1. a-Ga-Zn-O (cation ratio Ga:Zn = 1:5), nearest metal to an H on metal at an O vacancy holding two H (charge 0): HSE06 on r2SCAN geometries (remark: such values missed their lab check; a learned potential made the glass; most sites include a lasting rearrangement of the glass) upper end of the range of unsigned ⁷¹Ga quadrupole couplings C_Q at 6 such gallium sites 23.4 MHz, 1σ spread in the absolute ⁷¹Ga quadrupole coupling constant C_Q across 6 sites where the atom is Ga 6.9 MHz